DFT results

Task: estimate the PBE result for Ba2SnTiO6 (space group Fm-3m) (+2% biaxial strain in the (001) plane, other dimensions held).
Answer: mean distance to the nearest neighbour 2.209 Å, shortest distance from O to its first shell of neighbours 1.992 Å and longest distance from O to its first shell of neighbours 2.144 Å

Task: estimate the LDA result for Ge2Ga2Se5 (space group P-3m1).
Answer: volume 21 Å³ per atom